Simulation summary

Calculations on *CHC + *O → *C2 + *OH on Ru(0001) with r2SCAN+rVV10//rev-vdW-DF2 (remark: the same calculation in rev-vdW-DF2 missed its lab check) yield an activation barrier from the separately adsorbed reactants of 2.30 eV.